Simulation summary

gas-phase dissociation Y(MeCp)2 → Y(MeCp) + MeCp
functional: B2GP-PLYP-D3(BJ)//ωB97X-D3(BJ)
remark: not checked against measurements; a ground state's spin is unsure
bond dissociation energy at 0 K: 4.19 eV

removal of NH3 from gaseous LaCl3(NH3) to leave LaCl3
functional: r²SCAN-D4//ωB97X-D3(BJ)
remark: not checked against measurements
bond dissociation energy at 0 K: 1.20 eV

removal of OH from gaseous HfO(OH)2 to leave HfO(OH)
functional: PBE0-D3(BJ)//ωB97X-D3(BJ)
remark: not checked against measurements
bond dissociation energy at 0 K: 4.96 eV

the gas-phase dissociation MoOCl(NEtMe) → MoOCl + NEtMe
functional: B2GP-PLYP-D3(BJ)//ωB97X-D3(BJ)
remark: not checked against measurements; a ground state's spin is unsure
bond dissociation energy at 0 K: 3.51 eV

gas-phase dissociation IrCp(OH2) → IrCp + H2O
functional: r²SCAN-D4//ωB97X-D3(BJ)
remark: not checked against measurements; a ground state's spin is unsure
bond dissociation energy at 0 K: 0.93 eV

gas-phase dissociation InMe2(SiH3) → InMe2 + SiH3
functional: B2GP-PLYP-D3(BJ)//ωB97X-D3(BJ)
remark: not checked against measurements
bond dissociation energy at 0 K: 2.65 eV

gas-phase dissociation Ta(CH2Ph)Cl4 → Ta(CH2Ph)Cl3 + Cl
functional: r²SCAN-D4//ωB97X-D3(BJ)
remark: not checked against measurements
bond dissociation energy at 0 K: 3.88 eV

dissociation of SnCl3(O2CH) into SnCl2(O2CH) and Cl in the gas phase
functional: B2GP-PLYP-D3(BJ)//ωB97X-D3(BJ)
remark: not checked against measurements
bond dissociation energy at 0 K: 3.45 eV

gas-phase dissociation Al(tBu)2 → Al(tBu) + tBu
functional: PBE0-D3(BJ)//ωB97X-D3(BJ)
remark: not checked against measurements
bond dissociation energy at 0 K: 1.34 eV

dissociation of AlCl2(OCH2CF3) into AlCl(OCH2CF3) and Cl in the gas phase
functional: ωB97M-V//ωB97X-D3(BJ)
remark: not checked against measurements
bond dissociation energy at 0 K: 5.21 eV

the gas-phase dissociation SiF2ClI → SiF2I + Cl
functional: PBE0-D3(BJ)//ωB97X-D3(BJ)
remark: not checked against measurements
bond dissociation energy at 0 K: 4.66 eV

gas-phase dissociation OsMe4 → OsMe3 + CH3
functional: ωB97M-V//ωB97X-D3(BJ)
remark: not checked against measurements
bond dissociation energy at 0 K: 2.91 eV

gas-phase dissociation InH2(iPr) → InH(iPr) + H
functional: B2GP-PLYP-D3(BJ)//ωB97X-D3(BJ)
remark: not checked against measurements
bond dissociation energy at 0 K: 2.85 eV

dissociation of PFBr into PBr and F in the gas phase
functional: r²SCAN-D4//ωB97X-D3(BJ)
remark: not checked against measurements
bond dissociation energy at 0 K: 4.78 eV

removal of SH from gaseous Sn(SH)3 to leave Sn(SH)2
functional: PBE0-D3(BJ)//ωB97X-D3(BJ)
remark: not checked against measurements
bond dissociation energy at 0 K: 1.34 eV

gas-phase dissociation Hnacnac → CH3NHC(CH2)CHC(CH3)NCH3 + H, parent molecule: N,N'-dimethyl-2,4-pentanediimine (enamine)
functional: ωB97M-V//ωB97X-D3(BJ)
remark: not checked against measurements
bond dissociation energy at 0 K: 3.72 eV

the gas-phase dissociation POBr2 → PBr2 + O
functional: B2GP-PLYP-D3(BJ)//ωB97X-D3(BJ)
remark: not checked against measurements
bond dissociation energy at 0 K: 4.80 eV

gas-phase dissociation SiH(NEt2)2 → SiH(NEt2) + NEt2
functional: r²SCAN-D4//ωB97X-D3(BJ)
remark: not checked against measurements
bond dissociation energy at 0 K: 2.20 eV

gas-phase dissociation AgCl(PMe3) → AgCl + PMe3
functional: B2GP-PLYP-D3(BJ)//ωB97X-D3(BJ)
remark: not checked against measurements
bond dissociation energy at 0 K: 2.01 eV

the gas-phase dissociation AlMeCl2 → AlCl2 + CH3
functional: r²SCAN-D4//ωB97X-D3(BJ)
remark: not checked against measurements
bond dissociation energy at 0 K: 3.29 eV

removal of CO from gaseous MoH(CO) to leave MoH
functional: CCSD(T)//ωB97X-D3(BJ)
remark: not checked against measurements
bond dissociation energy at 0 K: 0.84 eV

gas-phase dissociation Te(NMe2)2 → Te(NMe2) + NMe2
functional: CCSD(T)//ωB97X-D3(BJ)
remark: not checked against measurements
bond dissociation energy at 0 K: 1.85 eV

gas-phase dissociation PhPO3H2 → Ph + PO(OH)2, parent molecule: phenylphosphonic acid
functional: ωB97M-V//ωB97X-D3(BJ)
remark: not checked against measurements
bond dissociation energy at 0 K: 4.40 eV

gas-phase dissociation GeCl2(NMe3) → GeCl(NMe3) + Cl
functional: ωB97M-V//ωB97X-D3(BJ)
remark: not checked against measurements
bond dissociation energy at 0 K: 4.20 eV

dissociation of SeF2 into SeF and F in the gas phase
functional: B2GP-PLYP-D3(BJ)//ωB97X-D3(BJ)
remark: not checked against measurements
bond dissociation energy at 0 K: 3.47 eV

dissociation of ICN into CN and I in the gas phase, parent molecule: cyanogen iodide
functional: B2GP-PLYP-D3(BJ)//ωB97X-D3(BJ)
remark: not checked against measurements
bond dissociation energy at 0 K: 3.45 eV

gas-phase dissociation Mg(OH)(OMe) → Mg(OH) + OCH3
functional: ωB97M-V//ωB97X-D3(BJ)
remark: not checked against measurements
bond dissociation energy at 0 K: 4.06 eV

the gas-phase dissociation SnH2(CO) → SnH(CO) + H
functional: CCSD(T)//ωB97X-D3(BJ)
remark: not checked against measurements
bond dissociation energy at 0 K: 2.59 eV

the gas-phase dissociation SiF(NCO) → SiF + NCO
functional: r²SCAN-D4//ωB97X-D3(BJ)
remark: not checked against measurements
bond dissociation energy at 0 K: 4.83 eV

gas-phase dissociation TeMe(SMe) → TeMe + SMe
functional: PBE0-D3(BJ)//ωB97X-D3(BJ)
remark: not checked against measurements
bond dissociation energy at 0 K: 2.16 eV

gas-phase dissociation AlMe(OEt) → Al(OEt) + CH3
functional: ωB97M-V//ωB97X-D3(BJ)
remark: not checked against measurements
bond dissociation energy at 0 K: 1.24 eV

the gas-phase dissociation Al(iPr) → Al + iPr
functional: r²SCAN-D4//ωB97X-D3(BJ)
remark: not checked against measurements
bond dissociation energy at 0 K: 2.26 eV